{"formula": "triclinic C₈H₆BrN", "sg": "No. 2", "xc": "r²SCAN+D3(BJ)", "enthalpy of formation [eV atom⁻¹]": -0.02}
{"formula": "CuCrS2", "sg": "P63/mmc", "xc": "PBEsol", "enthalpy of formation [eV atom⁻¹]": -0.47}
{"formula": "ZnAl2SnO6", "sg": "R3", "case": "R3 order with 23% unlike pairs", "xc": "PBEsol", "enthalpy of formation [eV atom⁻¹]": -2.31}
{"formula": "tetragonal intermetallic Sc₄Pd₅In", "sg": "No. 123", "xc": "PBEsol", "enthalpy of formation [eV atom⁻¹]": -0.84}
{"formula": "ferroelectric orthorhombic ZrO₂", "experimental value": "ZrO2 (α, P21/c): formation enthalpy -1094 kJ/mol (298 K)", "xc": "r²SCAN", "remark": "doubtful: it includes the strain energy of another functional's geometry", "enthalpy of formation [eV atom⁻¹]": -3.75}
{"formula": "tetragonal ZrNaK₂OF₅", "sg": "No. 107", "xc": "r²SCAN", "enthalpy of formation [eV atom⁻¹]": -3.39}
{"formula": "tetragonal AgEuTeF", "sg": "No. 129", "xc": "PBEsol", "enthalpy of formation [eV atom⁻¹]": -1.88}
{"formula": "orthorhombic Mn₂MgSSe₂", "sg": "No. 44", "xc": "r²SCAN", "remark": "not the ground state", "enthalpy of formation [eV atom⁻¹]": -1.15}
{"formula": "LaBiH2I4", "sg": "C2/m", "xc": "vdW-DF-C09", "remark": "doubtful: it includes the strain energy of another functional's geometry", "enthalpy of formation [eV atom⁻¹]": -1.19}
{"formula": "monoclinic ordered Ba₀.₅Sr₀.₅Sn₂", "sg": "No. 10", "xc": "PBEsol", "enthalpy of formation [eV atom⁻¹]": -0.60}
{"formula": "trigonal Hg₃PbSSe₃", "sg": "No. 156", "xc": "vdW-DF3-opt2", "enthalpy of formation [eV atom⁻¹]": -0.17}
{"formula": "Sn2GeZnSe4", "sg": "Pm", "xc": "GAM", "remark": "doubtful: it includes the strain energy of another functional's geometry", "enthalpy of formation [eV atom⁻¹]": -0.25}
{"formula": "RuMo3", "sg": "P21/m", "xc": "vdW-DF-cx", "remark": "doubtful: it includes the strain energy of another functional's geometry", "enthalpy of formation [eV atom⁻¹]": 0.23}
{"formula": "orthorhombic YBa₄SbO₈", "sg": "No. 65", "xc": "PBEsol", "enthalpy of formation [eV atom⁻¹]": -2.73}
{"formula": "monoclinic C₅H₁₃Cl₃N₂Mn", "sg": "No. 4", "xc": "r²SCAN+D3(BJ)", "enthalpy of formation [eV atom⁻¹]": -0.47}
{"formula": "tetragonal silver mercury indium selenide Ag₃Hg₂In₃Se₈", "sg": "No. 81", "xc": "r²SCAN", "enthalpy of formation [eV atom⁻¹]": -0.46}
{"formula": "tetragonal rubidium manganese oxide Rb₃MnO₄", "sg": "No. 121", "xc": "PBEsol", "enthalpy of formation [eV atom⁻¹]": -1.64}
{"formula": "orthorhombic magnesium hafnium nitride MgHf₄N₅", "sg": "No. 71", "xc": "PET-MAD-S 1.6 (machine-learned potential)", "enthalpy of formation [eV atom⁻¹]": -1.84}
{"formula": "TiNi2Pd2Cu3", "sg": "P4mm", "xc": "PBEsol", "enthalpy of formation [eV atom⁻¹]": -0.28}
{"formula": "orthorhombic ordered HgS₀.₂₅Se₀.₇₅", "sg": "No. 25", "xc": "r²SCAN+rVV10", "enthalpy of formation [eV atom⁻¹]": -0.23}
{"formula": "hexagonal GaTlSeTe", "sg": "No. 187", "xc": "rev-vdW-DF2", "enthalpy of formation [eV atom⁻¹]": -0.20}
{"formula": "HfTaSe3Te", "sg": "Pm", "xc": "HSE06", "remark": "doubtful: it includes the strain energy of another functional's geometry", "enthalpy of formation [eV atom⁻¹]": -1.04}
{"formula": "Pb3ZnS2Te2", "sg": "P3m1", "xc": "SevenNet-0 (machine-learned potential)", "enthalpy of formation [eV atom⁻¹]": -0.42}
{"formula": "trigonal Ga₇InTe₃Se₅", "sg": "No. 156", "xc": "r²SCAN+D3(BJ)", "enthalpy of formation [eV atom⁻¹]": -0.53}